When the gas-phase reaction Co(acac)2 + H2O → Co(OH)(acac) + Hacac (acac: acetylacetonato) is calculated with r²SCAN-D4//PBE0-D3(BJ) (remark: not checked against measurements), the reaction enthalpy at 298 K is 114.5 kJ/mol. When the gas-phase reaction Si(CH3)3(N(C(CH3)(NCH3))(CH3)) → Si(CH3)3(NC(CH3)(NCH3)) + CH3 is calculated with PBE0-D3(BJ) (remark: not checked against measurements; a species has a lower, rearranged form), the reaction enthalpy at 298 K is 326.4 kJ/mol and the reaction entropy at 298 K and 1 bar is 182 J/(mol K). We ran PBE0-D3(BJ) on the gas-phase reaction TiH4 + NH3 → TiH3(NH2) + H2 (remark: not checked against measurements) and found that its reaction enthalpy at 298 K is -130.0 kJ/mol and its reaction entropy at 298 K and 1 bar is 7 J/(mol K). When the gas-phase silylation Ru(CH3)Cp(CO)2 + Si2H6 → Ru(SiH3)Cp(CO)2 + SiH3CH3 is calculated with PW6B95-D3(BJ)//ωB97X-D3(BJ) (remark: not checked against measurements), the reaction enthalpy at 298 K is -124.6 kJ/mol. We ran PBE0-D3(BJ) on the gas-phase reaction Sc(Me-amd)3 → Sc(Me-amd)2(CH3) + CH3NCNCH3 (Me-amd: N,N'-dimethylacetamidinate) (remark: not checked against measurements) and found that its reaction enthalpy at 298 K is 275.4 kJ/mol and its reaction entropy at 298 K and 1 bar is 208 J/(mol K). We ran CCSD(T)//PBE0-D3(BJ) on the gas-phase reaction PH2Br → PH + HBr (remark: not checked against measurements) and found that its reaction enthalpy at 298 K is 218.6 kJ/mol. When the gas-phase reaction HfCpCl3 + C6H5OH → Hf(OC6H5)CpCl2 + HCl (second reactant: a molecular model of a phenolic hydroxyl; surface modeled: an oxidised carbon mask, or a resist) is calculated with r²SCAN-D4//ωB97X-D3(BJ) (remark: not checked against measurements), the reaction enthalpy at 298 K is 9.8 kJ/mol. We ran PBE0-D3(BJ)//ωB97X-D3(BJ) on the vapor-phase conversion of MoF6 and TiCl4 into MoClF5 and TiCl3F by exchange of ligands (remark: not checked against measurements) and found that its reaction enthalpy at 298 K is 3.2 kJ/mol. When the gas-phase reaction Zr(OMe)4 + H2O → Zr(OH)(OMe)3 + MeOH is calculated with CCSD(T)//PBE0-D3(BJ) (remark: not checked against measurements), the reaction enthalpy at 298 K is 11.8 kJ/mol. We ran PBE0-D3(BJ)//ωB97X-D3(BJ) (ωB97X-V for some structures) on gas-phase abstraction from Ni(dmap)2 by atomic H to form Ni(CH3N(CH3)CHCH(CH3)O)(dmap) and H2 (dmap: 1-dimethylamino-2-propoxide) (remark: the same calculation in ωB97M-V missed its lab check on transition metals' reaction enthalpies; spin-contaminated) and found that its reaction enthalpy at 298 K is -56.6 kJ/mol. We ran PBE0-D3(BJ) on the gas-phase reaction Al(CH3CH(CH2)CH3)F2 → AlHF2 + CH3C(CH2)CH3 (remark: not checked against measurements) and found that its reaction enthalpy at 298 K is 121.8 kJ/mol and its reaction entropy at 298 K and 1 bar is 160 J/(mol K). When the gas-phase reaction Sn(iPr)(NMe2)3 → SnH(NMe2)3 + propene is calculated with ωB97M(2)//PBE0-D3(BJ) (remark: not checked against measurements), the reaction enthalpy at 298 K is 104.2 kJ/mol. When the formation of IrH(SiH3)Cl3 from IrCl3 and SiH4 by gas-phase oxidative addition is calculated with ωB97M-V//ωB97X-D3(BJ) (remark: this method missed its lab check on transition metals' reaction enthalpies; a ground state's spin is unsure; a species has a lower, rearranged form; strong spin-orbit coupling is left out), the reaction enthalpy at 298 K is -113.7 kJ/mol, the Gibbs energy of reaction at 100 °C and 1 bar is -58.0 kJ/mol, the Gibbs energy of reaction at 200 °C and 1 bar is -43.0 kJ/mol, the Gibbs energy of reaction at 300 °C and 1 bar is -28.3 kJ/mol and the Gibbs energy of reaction at 400 °C and 1 bar is -13.7 kJ/mol. When the gas-phase reaction TaF4(NEt2) → TaHF4 + EtN=CHMe is calculated with ωB97M(2)//PBE0-D3(BJ) (remark: not checked against measurements), the reaction enthalpy at 298 K is 204.4 kJ/mol. When the gas-phase reaction AlH(CH3)F → Al(CH3)F + H is calculated with rev-vdW-DF2//PBE0-D3(BJ) (remark: not checked against measurements), the reaction enthalpy at 298 K is 342.2 kJ/mol. We ran RPBE//PBE0-D3(BJ) on the gas-phase reaction Ta(CH3)3Cl2 → Ta(CH3)2Cl2 + CH3 (remark: not checked against measurements) and found that its reaction enthalpy at 298 K is 216.7 kJ/mol. When the gas-phase reaction Y(OiPr)3 → YH(OiPr)2 + Me2CO is calculated with r²SCAN-D4//PBE0-D3(BJ) (remark: not checked against measurements), the reaction enthalpy at 298 K is 229.9 kJ/mol. We ran PW6B95-D3(BJ)//ωB97X-D3(BJ) on the gas-phase reaction HfCp2Cl2 + C6H5OH → Hf(OC6H5)CpCl2 + CpH (second reactant: a molecular model of a phenolic hydroxyl; surface modeled: an oxidised carbon mask, or a resist) (remark: not checked against measurements) and found that its reaction enthalpy at 298 K is 6.1 kJ/mol. When the gas-phase reaction Si(nPr)(OMe)3 → SiH(OMe)3 + propene is calculated with PBE0-D3(BJ) (remark: not checked against measurements), the reaction enthalpy at 298 K is 136.8 kJ/mol and the reaction entropy at 298 K and 1 bar is 177 J/(mol K). When the gas-phase reaction SnH3(NEt2) → SnH3(NHEt) + C2H4 is calculated with PBE0-D3(BJ) (remark: not checked against measurements), the reaction enthalpy at 298 K is 87.3 kJ/mol and the reaction entropy at 298 K and 1 bar is 167 J/(mol K). We ran ωB97M(2)//PBE0-D3(BJ) on the gas-phase reaction Hf(nPr)Cl3 → HfHCl3 + propene (remark: not checked against measurements) and found that its reaction enthalpy at 298 K is 131.4 kJ/mol. We ran ωB97M(2)//PBE0-D3(BJ) on the gas-phase reaction Mg(NEtMe)2 → MgH(NEtMe) + MeN=CHMe (remark: not checked against measurements) and found that its reaction enthalpy at 298 K is 120.9 kJ/mol. When the gas-phase protolysis Co(acac)2 + N2H4 → Co(NH2NH)(acac) + Hacac (Hacac: acetylacetone (enol), acac: acetylacetonate) is calculated with ωB97M-V//ωB97X-D3(BJ) (remark: this method missed its lab check on transition metals' reaction enthalpies; a ground state's spin is unsure), the reaction enthalpy at 298 K is 139.4 kJ/mol, the Gibbs energy of reaction at 100 °C and 1 bar is 122.3 kJ/mol, the Gibbs energy of reaction at 200 °C and 1 bar is 117.5 kJ/mol, the Gibbs energy of reaction at 300 °C and 1 bar is 112.6 kJ/mol and the Gibbs energy of reaction at 400 °C and 1 bar is 107.6 kJ/mol. When the gas-phase ligand exchange Rh(CH2CHCH2)(CO)2 + BH3 → RhH(CO)2 + BH2CH2CHCH2 is calculated with PW6B95-D3(BJ)//ωB97X-D3(BJ) (remark: not checked against measurements), the reaction enthalpy at 298 K is 89.3 kJ/mol. We ran r²SCAN-D4//ωB97X-D3(BJ) on the reaction of SiH2Cl2 with Si2Cl6 to form SiHCl2SiCl3 and SiHCl3 in the gas phase (remark: not checked against measurements) and found that its reaction enthalpy at 298 K is 1.1 kJ/mol. We ran ωB97M-V//ωB97X-D3(BJ) on the gas-phase reaction HF + Si(O)(OSiH3)2 → SiF(OH)(OSiH3)2 (second reactant: a molecular model of a silanone, which is an Si=O; surface modeled: silica) (remark: not checked against measurements) and found that its reaction enthalpy at 298 K is -338.8 kJ/mol, its Gibbs energy of reaction at 100 °C and 1 bar is -291.6 kJ/mol, its Gibbs energy of reaction at 200 °C and 1 bar is -278.7 kJ/mol, its Gibbs energy of reaction at 300 °C and 1 bar is -265.8 kJ/mol and its Gibbs energy of reaction at 400 °C and 1 bar is -252.9 kJ/mol. When the gas-phase reaction Al(CH3CH2CH2CH2)(CH3)2 → Al(C2H5)(CH3)2 + C2H4 is calculated with rev-vdW-DF2//PBE0-D3(BJ) (remark: not checked against measurements), the reaction enthalpy at 298 K is 100.2 kJ/mol. We ran r²SCAN-D4//PBE0-D3(BJ) on the gas-phase reaction Si(NMe2)3(OEt) → Si(NMe2)3(OH) + C2H4 (remark: not checked against measurements) and found that its reaction enthalpy at 298 K is 64.8 kJ/mol. We ran ωB97M-V//ωB97X-D3(BJ) on the gas-phase abstraction Ru(EtCp)(dmpd) + OH → Ru(cyclo[C(CHCH3)CHCHCHCH])(dmpd) + H2O (dmpd: 2,4-dimethylpentadienyl) (remark: this method missed its lab check on transition metals' reaction enthalpies) and found that its reaction enthalpy at 298 K is -110.6 kJ/mol, its Gibbs energy of reaction at 100 °C and 1 bar is -119.1 kJ/mol, its Gibbs energy of reaction at 200 °C and 1 bar is -121.3 kJ/mol, its Gibbs energy of reaction at 300 °C and 1 bar is -123.5 kJ/mol and its Gibbs energy of reaction at 400 °C and 1 bar is -125.7 kJ/mol. We ran PBE0-D3(BJ) on the gas-phase reaction BH2(OEt) → BH2(OH) + C2H4 (remark: not checked against measurements) and found that its reaction enthalpy at 298 K is 76.2 kJ/mol and its reaction entropy at 298 K and 1 bar is 147 J/(mol K). When the gas-phase reaction Ir(Me-amd)(chd) + NH3 → Ir(NH2)(chd) + HMe-amd (Me-amd: N,N'-dimethylacetamidinato, chd: 1,3-cyclohexadiene) is calculated with CCSD(T)//PBE0-D3(BJ) (remark: not checked against measurements), the reaction enthalpy at 298 K is 90.6 kJ/mol. We ran optB88-vdW//PBE0-D3(BJ) on the gas-phase reaction CH3C(CH2)NC(CH3)NC(CH3)CH3 → CH3C(CH3)NC(CH3)NH + CH2CCH2 (remark: not checked against measurements) and found that its reaction enthalpy at 298 K is 136.1 kJ/mol.